First-principles data

Calculations on gaseous TeH(CF3) (name: hydrido(trifluoromethyl)tellurium) with G0W0@ωB97X-D3(BJ)//ωB97X-D3(BJ) yield an ionisation energy of occupied level 1, counted from the highest, degenerate levels grouped of 9.2 eV.
With G0W0@ωB97X-D3(BJ)//ωB97X-D3(BJ), we obtain for gaseous IrOI (name: iodooxoiridium) (remark: not checked against measurements; a ground state's spin is unsure; spin-contaminated) an ionisation energy of occupied level 1, counted from the highest, degenerate levels grouped of 9.3 eV, an ionisation energy of occupied level 2, counted from the highest, degenerate levels grouped of 9.9 eV, an ionisation energy of occupied level 3, counted from the highest, degenerate levels grouped of 11.0 eV, an ionisation energy of occupied level 4, counted from the highest, degenerate levels grouped of 11.2 eV, an ionisation energy of occupied level 5, counted from the highest, degenerate levels grouped of 12.1 eV and an ionisation energy of occupied level 6, counted from the highest, degenerate levels grouped of 14.3 eV.
With G0W0@ωB97X-D3(BJ)//ωB97X-D3(BJ), we obtain for gaseous GeH2(NH2)2 (name: diaminogermane) an ionisation energy of occupied level 1, counted from the highest, degenerate levels grouped of 9.9 eV, an ionisation energy of occupied level 2, counted from the highest, degenerate levels grouped of 12.4 eV, an ionisation energy of occupied level 3, counted from the highest, degenerate levels grouped of 13.4 eV, an ionisation energy of occupied level 4, counted from the highest, degenerate levels grouped of 13.4 eV, an ionisation energy of occupied level 5, counted from the highest, degenerate levels grouped of 16.5 eV and an ionisation energy of occupied level 6, counted from the highest, degenerate levels grouped of 18.3 eV.
Calculations on gaseous SiHFCl2 (name: dichlorofluorosilane) with G0W0@ωB97X-D3(BJ)//ωB97X-D3(BJ) yield an ionisation energy of occupied level 1, counted from the highest, degenerate levels grouped of 12.6 eV, an ionisation energy of occupied level 2, counted from the highest, degenerate levels grouped of 12.8 eV, an ionisation energy of occupied level 3, counted from the highest, degenerate levels grouped of 13.3 eV, an ionisation energy of occupied level 4, counted from the highest, degenerate levels grouped of 14.5 eV, an ionisation energy of occupied level 5, counted from the highest, degenerate levels grouped of 16.9 eV and an ionisation energy of occupied level 6, counted from the highest, degenerate levels grouped of 16.9 eV.
Calculations on gaseous InBr3(OMe2) (name: tribromo(dimethyl ether)indium) with G0W0@ωB97X-D3(BJ)//ωB97X-D3(BJ) yield an ionisation energy of occupied level 1, counted from the highest, degenerate levels grouped of 10.5 eV.
With G0W0@ωB97X-D3(BJ)//ωB97X-D3(BJ), we obtain for gaseous FSO3H (name: fluorosulfonic acid) an ionisation energy of occupied level 1, counted from the highest, degenerate levels grouped of 13.1 eV, an ionisation energy of occupied level 2, counted from the highest, degenerate levels grouped of 13.5 eV, an ionisation energy of occupied level 3, counted from the highest, degenerate levels grouped of 14.0 eV, an ionisation energy of occupied level 4, counted from the highest, degenerate levels grouped of 14.8 eV, an ionisation energy of occupied level 5, counted from the highest, degenerate levels grouped of 15.6 eV and an ionisation energy of occupied level 6, counted from the highest, degenerate levels grouped of 16.3 eV.
Calculations on gaseous CrF4 (name: chromium tetrafluoride) with G0W0@ωB97X-D3(BJ)//ωB97X-D3(BJ) (remark: not checked against measurements) yield an ionisation energy of occupied level 1, counted from the highest, degenerate levels grouped of 12.8 eV, an ionisation energy of occupied level 2, counted from the highest, degenerate levels grouped of 15.5 eV, an ionisation energy of occupied level 3, counted from the highest, degenerate levels grouped of 15.8 eV, an ionisation energy of occupied level 4, counted from the highest, degenerate levels grouped of 16.5 eV, an ionisation energy of occupied level 5, counted from the highest, degenerate levels grouped of 17.1 eV and an ionisation energy of occupied level 6, counted from the highest, degenerate levels grouped of 17.6 eV.
Calculations on gaseous CF3CH=CF2 (name: 1,1,3,3,3-pentafluoropropene) with G0W0@ωB97X-D3(BJ)//ωB97X-D3(BJ) yield an ionisation energy of occupied level 1, counted from the highest, degenerate levels grouped of 11.3 eV, an ionisation energy of occupied level 2, counted from the highest, degenerate levels grouped of 14.7 eV, an ionisation energy of occupied level 3, counted from the highest, degenerate levels grouped of 15.4 eV, an ionisation energy of occupied level 4, counted from the highest, degenerate levels grouped of 15.9 eV, an ionisation energy of occupied level 5, counted from the highest, degenerate levels grouped of 16.2 eV and an ionisation energy of occupied level 6, counted from the highest, degenerate levels grouped of 16.9 eV.
With G0W0@ωB97X-D3(BJ)//ωB97X-D3(BJ), we obtain for gaseous SnH(CF3) (name: hydrido(trifluoromethyl)tin) an ionisation energy of occupied level 1, counted from the highest, degenerate levels grouped of 9.6 eV.
Calculations on gaseous ScCl3(CO) (name: carbonyltrichloroscandium) with G0W0@ωB97X-D3(BJ)//ωB97X-D3(BJ) (remark: not checked against measurements) yield an ionisation energy of occupied level 1, counted from the highest, degenerate levels grouped of 11.5 eV, an ionisation energy of occupied level 2, counted from the highest, degenerate levels grouped of 12.0 eV, an ionisation energy of occupied level 3, counted from the highest, degenerate levels grouped of 12.6 eV, an ionisation energy of occupied level 4, counted from the highest, degenerate levels grouped of 13.1 eV, an ionisation energy of occupied level 5, counted from the highest, degenerate levels grouped of 16.9 eV and an ionisation energy of occupied level 6, counted from the highest, degenerate levels grouped of 18.7 eV.
Calculations on gaseous Ni(OH)(iPr-amd) (name: (N,N'-diisopropylacetamidinato)(hydroxo)nickel) with G0W0@ωB97X-D3(BJ)//ωB97X-D3(BJ) (remark: not checked against measurements) yield an ionisation energy of occupied level 1, counted from the highest, degenerate levels grouped of 7.8 eV, an ionisation energy of occupied level 2, counted from the highest, degenerate levels grouped of 8.9 eV, an ionisation energy of occupied level 3, counted from the highest, degenerate levels grouped of 9.9 eV, an ionisation energy of occupied level 4, counted from the highest, degenerate levels grouped of 10.0 eV, an ionisation energy of occupied level 5, counted from the highest, degenerate levels grouped of 10.0 eV and an ionisation energy of occupied level 6, counted from the highest, degenerate levels grouped of 10.1 eV.
Calculations on gaseous TiCp(NH2) (name: amido(cyclopentadienyl)titanium) with G0W0@ωB97X-D3(BJ)//ωB97X-D3(BJ) (remark: not checked against measurements) yield an ionisation energy of occupied level 1, counted from the highest, degenerate levels grouped of 6.1 eV, an ionisation energy of occupied level 2, counted from the highest, degenerate levels grouped of 7.0 eV, an ionisation energy of occupied level 3, counted from the highest, degenerate levels grouped of 8.7 eV, an ionisation energy of occupied level 4, counted from the highest, degenerate levels grouped of 9.0 eV, an ionisation energy of occupied level 5, counted from the highest, degenerate levels grouped of 9.2 eV and an ionisation energy of occupied level 6, counted from the highest, degenerate levels grouped of 11.9 eV.
Calculations on gaseous RuCpEt (name: (cyclopentadienyl)(ethyl)ruthenium) with G0W0@ωB97X-D3(BJ)//ωB97X-D3(BJ) (remark: not checked against measurements) yield an ionisation energy of occupied level 1, counted from the highest, degenerate levels grouped of 6.8 eV, an ionisation energy of occupied level 2, counted from the highest, degenerate levels grouped of 7.2 eV, an ionisation energy of occupied level 3, counted from the highest, degenerate levels grouped of 7.5 eV, an ionisation energy of occupied level 4, counted from the highest, degenerate levels grouped of 8.5 eV, an ionisation energy of occupied level 5, counted from the highest, degenerate levels grouped of 9.8 eV and an ionisation energy of occupied level 6, counted from the highest, degenerate levels grouped of 10.0 eV.
Calculations on gaseous CCl (name: chloromethylidyne radical) with G0W0@ωB97X-D3(BJ)//ωB97X-D3(BJ) (remark: not checked against measurements) yield an ionisation energy of occupied level 1, counted from the highest, degenerate levels grouped of 9.2 eV, an ionisation energy of occupied level 2, counted from the highest, degenerate levels grouped of 12.3 eV, an ionisation energy of occupied level 3, counted from the highest, degenerate levels grouped of 13.2 eV, an ionisation energy of occupied level 4, counted from the highest, degenerate levels grouped of 13.9 eV, an ionisation energy of occupied level 5, counted from the highest, degenerate levels grouped of 14.4 eV and an ionisation energy of occupied level 6, counted from the highest, degenerate levels grouped of 14.8 eV.
With G0W0@ωB97X-D3(BJ)//ωB97X-D3(BJ), we obtain for gaseous Si(OH)3(OEt) (name: ethoxytrihydroxysilane) an ionisation energy of occupied level 1, counted from the highest, degenerate levels grouped of 11.0 eV, an ionisation energy of occupied level 2, counted from the highest, degenerate levels grouped of 11.6 eV, an ionisation energy of occupied level 3, counted from the highest, degenerate levels grouped of 12.1 eV, an ionisation energy of occupied level 4, counted from the highest, degenerate levels grouped of 12.9 eV, an ionisation energy of occupied level 5, counted from the highest, degenerate levels grouped of 13.4 eV and an ionisation energy of occupied level 6, counted from the highest, degenerate levels grouped of 13.7 eV.
Calculations on gaseous InCl3(AsH3) (name: (arsine)trichloroindium) with G0W0@ωB97X-D3(BJ)//ωB97X-D3(BJ) yield an ionisation energy of occupied level 1, counted from the highest, degenerate levels grouped of 11.2 eV.
With G0W0@ωB97X-D3(BJ)//ωB97X-D3(BJ), we obtain for gaseous SbCl2(SMe) (name: dichloro(methanethiolato)antimony) an ionisation energy of occupied level 1, counted from the highest, degenerate levels grouped of 9.7 eV.
With G0W0@ωB97X-D3(BJ)//ωB97X-D3(BJ), we obtain for gaseous TeO(OH) (name: hydroxooxotellurium) (remark: not checked against measurements) an ionisation energy of occupied level 1, counted from the highest, degenerate levels grouped of 8.7 eV, an ionisation energy of occupied level 2, counted from the highest, degenerate levels grouped of 10.8 eV, an ionisation energy of occupied level 3, counted from the highest, degenerate levels grouped of 10.8 eV, an ionisation energy of occupied level 4, counted from the highest, degenerate levels grouped of 11.1 eV, an ionisation energy of occupied level 5, counted from the highest, degenerate levels grouped of 12.2 eV and an ionisation energy of occupied level 6, counted from the highest, degenerate levels grouped of 12.2 eV.
Calculations on gaseous SnHEt2 (name: diethylhydridotin) with G0W0@ωB97X-D3(BJ)//ωB97X-D3(BJ) (remark: not checked against measurements) yield an ionisation energy of occupied level 1, counted from the highest, degenerate levels grouped of 7.6 eV, an ionisation energy of occupied level 2, counted from the highest, degenerate levels grouped of 9.4 eV, an ionisation energy of occupied level 3, counted from the highest, degenerate levels grouped of 9.7 eV, an ionisation energy of occupied level 4, counted from the highest, degenerate levels grouped of 10.2 eV, an ionisation energy of occupied level 5, counted from the highest, degenerate levels grouped of 10.6 eV and an ionisation energy of occupied level 6, counted from the highest, degenerate levels grouped of 12.6 eV.
With G0W0@ωB97X-D3(BJ)//ωB97X-D3(BJ), we obtain for gaseous Ir(Me-amd)(CO)2 (name: dicarbonyl(N,N'-dimethylacetamidinato)iridium) (remark: not checked against measurements) an ionisation energy of occupied level 1, counted from the highest, degenerate levels grouped of 7.7 eV, an ionisation energy of occupied level 2, counted from the highest, degenerate levels grouped of 7.8 eV, an ionisation energy of occupied level 3, counted from the highest, degenerate levels grouped of 8.6 eV, an ionisation energy of occupied level 4, counted from the highest, degenerate levels grouped of 9.5 eV, an ionisation energy of occupied level 5, counted from the highest, degenerate levels grouped of 9.8 eV and an ionisation energy of occupied level 6, counted from the highest, degenerate levels grouped of 10.8 eV.
Calculations on gaseous Mn(CO) (name: carbonylmanganese) with G0W0@ωB97X-D3(BJ)//ωB97X-D3(BJ) (remark: not checked against measurements) yield an ionisation energy of occupied level 1, counted from the highest, degenerate levels grouped of 7.0 eV, an ionisation energy of occupied level 2, counted from the highest, degenerate levels grouped of 8.2 eV, an ionisation energy of occupied level 3, counted from the highest, degenerate levels grouped of 13.6 eV, an ionisation energy of occupied level 4, counted from the highest, degenerate levels grouped of 14.1 eV, an ionisation energy of occupied level 5, counted from the highest, degenerate levels grouped of 17.0 eV and an ionisation energy of occupied level 6, counted from the highest, degenerate levels grouped of 19.9 eV.
Calculations on gaseous AlMe(NH2)2 (name: diamido(methyl)aluminium) with G0W0@ωB97X-D3(BJ)//ωB97X-D3(BJ) yield an ionisation energy of occupied level 1, counted from the highest, degenerate levels grouped of 9.4 eV.
With G0W0@ωB97X-D3(BJ)//ωB97X-D3(BJ), we obtain for gaseous AlCl2(NMe2) (name: dichloro(dimethylamido)aluminium) an ionisation energy of occupied level 1, counted from the highest, degenerate levels grouped of 9.2 eV.
Calculations on gaseous Ta(NtBu)(NMe2)2 (name: (tert-butylimido)bis(dimethylamido)tantalum) with G0W0@ωB97X-D3(BJ)//ωB97X-D3(BJ) (remark: not checked against measurements) yield an ionisation energy of occupied level 1, counted from the highest, degenerate levels grouped of 6.5 eV, an ionisation energy of occupied level 2, counted from the highest, degenerate levels grouped of 8.2 eV, an ionisation energy of occupied level 3, counted from the highest, degenerate levels grouped of 8.2 eV, an ionisation energy of occupied level 4, counted from the highest, degenerate levels grouped of 8.9 eV, an ionisation energy of occupied level 5, counted from the highest, degenerate levels grouped of 11.3 eV and an ionisation energy of occupied level 6, counted from the highest, degenerate levels grouped of 11.7 eV.